Calculated properties

V5Mn4Fe2 (I4/mmm) | r2SCAN meta-GGA | net magnetic moment: 0.37 μB per atom
Ca15Tc(O2)16 (I4/mmm) | r2SCAN meta-GGA (remark: the magnetic order is undecided) | net magnetic moment: 0.10 μB per atom
SnMg2I6 (R3m, rhombohedral) | r2SCAN+rVV10 | volume: 36.5 Å³ per atom
Lu2Y5N6F2 (R-3m) | r2SCAN+rVV10 | net magnetic moment: 0.00 μB per atom
PtCs2Te2 (Cmmm, orthorhombic) | r2SCAN+rVV10 | calculated band gap: 1.17 eV
Ga4As2O9 (Cccm, orthorhombic), (001) surface | r2SCAN meta-GGA | surface energy: 0.89 J/m²
SbO5SF (P21/c, monoclinic) | r2SCAN+rVV10 | bulk modulus: 49 GPa
YLu2C (P63mc, hexagonal) | r2SCAN+D4 (remark: the magnetic order is undecided) | largest atomic moment: 0.36 μB | magnetisation: 0.07 T | size of the spin polarisation at Fermi level: 13 % | lead of parallel spins over the best other order: 1 meV per magnetic atom
Ru2TbP2 (I4/mmm, tetragonal) | r2SCAN meta-GGA | density: 9.02 g/cm³ | energy above competing phases: -35 meV/atom | states at Fermi level: 0.37 per eV per atom
ZnTcO3F3 (P21) | r2SCAN+rVV10 | net magnetic moment: 0.00 μB per atom
In3CuP2Te2 (P-4m2, tetragonal), (001) surface | r2SCAN+rVV10 | surface energy: 0.42 J/m²
silicon monoselenide (C2/m, monoclinic) | r2SCAN+rVV10 | formation energy: -0.28 eV per atom
NaMgAlP2 (P21/c) | r2SCAN meta-GGA | density: 2.19 g/cm³ | energy above competing phases: -31 meV/atom | cohesive energy: 3.42 eV/atom
PtGd2 (Pnma, orthorhombic) | r2SCAN meta-GGA (remark: the magnetic order is undecided) | net magnetic moment: 5.08 μB per atom
2H-niobium disulphide, (0001) surface | optB86b-vdW | work function: 6.26 eV
GeSiTe3 (P-31m) | r2SCAN+rVV10 | bulk modulus: 31 GPa
NbKO2 (R3m, rhombohedral) | r2SCAN meta-GGA | net magnetic moment: 0.00 μB per atom
CuLaSb2 (P4/nmm, tetragonal) | r2SCAN meta-GGA | shear modulus: 28 GPa | Young's modulus: 74 GPa
AlIr3Ti2 (C2/m, monoclinic) | r2SCAN meta-GGA | density: 13.35 g/cm³ | cohesive energy: 6.74 eV/atom | states at Fermi level: 0.372 per eV per atom
AlNi2NaO6 (Pnma, orthorhombic) | r2SCAN+U+rVV10 | formation energy: -1.59 eV per atom
TlLiO (Pnma, orthorhombic) | r2SCAN meta-GGA | volume: 16.8 Å³ per atom
ZrSc3P4 (C2/m, monoclinic), (101) surface | r2SCAN meta-GGA | work function: 3.91 eV
Be3SiPS2Cl3 (C222) | r2SCAN+rVV10 | shear modulus: 25 GPa | Young's modulus: 61 GPa
Ba6Ga10Al2O25 (P1, triclinic) | HSE06 hybrid DFT | calculated least direct gap: 4.98 eV | calculated band gap with spin-orbit coupling: 4.95 eV
K2Ge2O3 (I213, cubic) | r2SCAN meta-GGA | formation energy: -1.60 eV per atom
TaSeO3F3 (P3, trigonal) | r2SCAN+rVV10 | volume: 14.0 Å³ per atom
BiNaTe2 (R-3m, rhombohedral) | r2SCAN meta-GGA | bulk modulus: 30 GPa
Cu3BaSi4O12 (C2/m, monoclinic) | r2SCAN+U | volume: 11.8 Å³ per atom
Mo2NbInO6 (P-1, triclinic) | r2SCAN meta-GGA | net magnetic moment: 0.00 μB per atom
sodium lutetium fluoride (P3, trigonal), (10-12) surface | r2SCAN meta-GGA | surface energy: 0.73 J/m²
half-Heusler HfNiSn (F-43m) | r2SCANh | calculated band gap: 0.77 eV [lab value: band gap 0.22 eV (half-Heusler, approximate, undoped)]
Ge3Te2O12 (R-3, rhombohedral), (01-18) surface | r2SCAN meta-GGA (remark: may be polar) | surface energy: 0.80 J/m²